Calculated properties

GaSb, H$_{\mathrm{i}}$-v$_{\mathrm{Ga}}$, charge -2, C3v symmetry, local vibrational mode: the highest of 2, mainly a stretch of Sb-H; PBEsol at r²SCAN's lattice; harmonic wavenumber (64-site cell, one k-point) 1713 cm-1
OH-terminated α-cristobalite SiO$_2$(101) with 4.9 single Si-OH groups per nm², band of the antisymmetric C-H stretch of CH3 bonded to Ga (4 modes per cell) at the reacting site after the step O-SiMe3* + GaMe3 → O-GaMe2* + SiMe4 (earlier: SiMe3(NMe2) binds at O-H and loses NMe2 as HNMe2), 1.6 nm² cell; DFT (PBEsol) (remark: such values missed their lab check in r2SCAN+rVV10; the product may have lower forms); harmonic wavenumber (intensity-weighted mean) 3055 cm-1
Ru(0001) surface with a (2×2) overlayer of O in hcp hollows at 0.25 ML coverage, band of the symmetric Ru-O stretch of O bonded to Mo and two Ru (one mode per cell) at the reacting site after the step MoO2Cl2 → MoO2Cl* + Cl*, 1.0 nm² cell; rev-vdW-DF2 (remark: such values missed their lab check in r2SCAN+rVV10; the product may have lower forms); harmonic wavenumber 417 cm-1
bare iridium (111) substrate, band of the bend of CH bonded to two C, Ir and Pt (mixed with the C-C stretch of CH bonded to two C and Pt; wag of CH2 bonded to C and Ir; the 4th highest in wavenumber of 5 such; one mode per cell) at the reacting site after the step Pt(MeCp)Me3 → C9H15Pt* + H* (Pt(MeCp)Me3 dissociates at a C-H bond of the ring's methyl), 1.0 nm² cell; rev-vdW-DF2 (remark: such values missed their lab check in r2SCAN+rVV10; the product may have lower forms); harmonic wavenumber 997 cm-1
AlN, H$_{\mathrm{i}}$-Hf$_{\mathrm{Al}}$, charge -1, C1 symmetry, local vibrational mode: the highest of 3, mainly a stretch of Hf-H; PBEsol at r²SCAN's lattice; harmonic wavenumber 1783 cm-1
SeZn, H$_{\mathrm{i}}$-H$_{\mathrm{i}}$, charge 0, D2d symmetry, local vibrational mode: the 3rd highest of 3, mainly a rattling of the whole H2 molecule; HSE06 at r²SCAN's lattice; harmonic wavenumber (64-site cell, one k-point) 603 cm-1
H-saturated Si(100)-2×1 (two H per dimer, one on each Si), band of the scissor of CH2 bonded to C and N (mixed with the antisymmetric deformation of CH3 bonded to C; 3 modes per cell) at the reacting site after the step Si-H* + Hf(NEt2)4 → Si-Hf(NEt2)3* + HNEt2, 1.2 nm² cell; rev-vdW-DF2 (remark: the product may have lower forms); harmonic wavenumber (intensity-weighted mean) 1452 cm-1
CuAu-I ordered In$_{0.5}$Ga$_{0.5}$As, v$_{\mathrm{In}}$-Si$_{\mathrm{In}}$, In and Ga in alternate (001) planes (the real alloy is mostly random), charge -1, Cs symmetry, local vibrational mode: the highest of 3; DFT (r2SCAN) (remark: a nearby empty level may soften the modes too much); harmonic wavenumber 362 cm-1; harmonic wavenumber (64-site cell, one k-point) 357 cm-1; harmonic wavenumber (³⁰Si in place of ²⁸Si at the defect's Si) 352 cm-1
β-Si$_3$N$_4$(0001) surface terminated with 6.0 NH$_2$ and 6.0 NH per nm², band of the scissor of NH2 bonded to Hf and Si (3 modes per cell) at the reacting site before the step N-H* + N-HfCl3* → (N)2HfCl2* + HCl (earlier: HfCl4 binds at N-H and loses Cl as HCl), 1.5 nm² cell; r²SCAN+rVV10 (remark: such values missed their lab check in r2SCAN+rVV10); harmonic wavenumber (intensity-weighted mean) 1562 cm-1; harmonic wavenumber with D in place of H 1155 cm-1
polar orthorhombic HfO$_2$ [Pca2$_1$, no. 29], Ti$_{\mathrm{Hf}}$-N$_{\mathrm{O}}$, charge +3, at a 3-fold site of O, C1 symmetry, local vibrational mode: the only one; RPBE at r²SCAN's lattice (remark: its lab check passed, but had no case like this; the structure may be metastable in r2SCAN); harmonic wavenumber 921 cm-1
4H-SiC(0001), with one OH on each top Si atom, band of the Si-O stretch of O bonded to Hf and Si (one mode per cell) at the reacting site after the step O-H* + Hf(NMe2)4 → O-Hf(NMe2)3* + HNMe2, 1.0 nm² cell; r²SCAN+rVV10 (remark: an idealized termination; the product may have lower forms); harmonic wavenumber 998 cm-1; harmonic wavenumber with D in place of H 1001 cm-1
bare GaN(10$\bar{1}$0) surface with no adsorbates, band of the antisymmetric C-H stretch of CH3 bonded to N (4 modes per cell) at the reacting site after the step SiMe3(NMe2) → SiMe3* + NMe2*, 1.0 nm² cell; r²SCAN+rVV10 (remark: the product may have lower forms); harmonic wavenumber (intensity-weighted mean) 2977 cm-1; anharmonic wavenumber (Morse estimate) 2839 cm-1; harmonic wavenumber with D in place of H 2204 cm-1